{"compound": "tetragonal Zr2GeBiTe2", "space_group": "P-4m2", "method": "rSCAN", "density of states within about 0.2 eV of the Fermi energy [states/eV per atom]": 0.327}
{"compound": "B2 FeSi", "method": "DFT (LDA)", "density of states within about 0.2 eV of the Fermi energy [states/eV per atom]": 0.344, "average v_F [10⁵ m/s]": 1.891}
{"compound": "MAX-phase Ti2CGe", "method": "DFT-PBEsol", "density of states within about 0.2 eV of the Fermi energy [states/eV per atom]": 0.388}
{"compound": "trigonal Rh4NiCu", "space_group": "P3m1", "method": "PBEsol+SOC", "density of states within about 0.2 eV of the Fermi energy [states/eV per atom]": 1.507, "highest spin magnetic moment among all atomic sites [μ_B]": 0.725, "maximum on-site orbital magnetic moment (absolute value) [μ_B]": 0.059}
{"compound": "tetragonal NbRu2Al3", "space_group": "P4/mmm", "method": "DFT (r2SCAN)", "density of states within about 0.2 eV of the Fermi energy [states/eV per atom]": 0.665, "G_Hill [GPa]": 107.5, "VRH-averaged elastic modulus E [GPa]": 271.1, "C11 [GPa]": 337.0, "C12 [GPa]": 102.2, "C13 [GPa]": 139.1}
{"compound": "ordered CdSe0.5Te0.5", "system": "sheet", "method": "rev-vdW-DF2", "density of states within about 0.2 eV of the Fermi energy [states/eV per atom]": 0.207}
{"compound": "PbSnGePAs", "space_group": "P1", "system": "on the lattice of CdSnGePAs", "method": "r2SCAN+rVV10", "density of states within about 0.2 eV of the Fermi energy [states/eV per atom]": 0.317}
{"compound": "LuNi3Si2", "space_group": "P6/mmm", "system": "+0.5% biaxial strain in the (0001) plane", "method": "DFT-PBEsol", "density of states within about 0.2 eV of the Fermi energy [states/eV per atom]": 0.665, "E_strain [meV atom⁻¹]": 0.425, "average in-plane stress (tensile positive) [GPa]": 1.518}
{"compound": "trigonal HfTaSnTe6", "space_group": "P3m1", "system": "+3% uniaxial strain along [11-20], other dimensions held", "method": "rev-vdW-DF2", "density of states within about 0.2 eV of the Fermi energy [states/eV per atom]": 0.574, "E_strain [meV atom⁻¹]": 5.659, "uniaxial normal stress (compression negative) [GPa]": 1.981}
{"compound": "tetragonal Al3Ni4", "space_group": "I4/mmm", "system": "on the lattice of Ti3Ni4", "method": "DFT (r2SCAN)", "density of states within about 0.2 eV of the Fermi energy [states/eV per atom]": 0.644}
{"compound": "tetragonal Ti4CoGa3", "space_group": "P4/mmm", "method": "DFT (LDA)", "density of states within about 0.2 eV of the Fermi energy [states/eV per atom]": 0.885}
{"compound": "TaSn2", "space_group": "P6422", "method": "vdW-DF2", "density of states within about 0.2 eV of the Fermi energy [states/eV per atom]": 0.499}